{"formula": "hydroxylated monoclinic HfO2(-111), with 2.3 terminal OH and 2.3 bridging OH per nm²", "case": "surface Hf atom (bonded to 6 O, and to S of the adsorbate; 1.8 Å below the adsorbate-free surface's top heavy atom) beside intact adsorbed PhSH, coverage 0.76 per nm²", "xc": "PBEsol ΔSCF on r2SCAN+rVV10 geometries", "remark": "its lab check passed, but had no case like this; its calibration, in a metal, may not carry over; less sure for a transition metal in a compound", "Hf 4f7/2 core ionization energy (relative to the vacuum level of the surface with no adsorbate, calibrated using one experimental peak) [eV]": 21.01}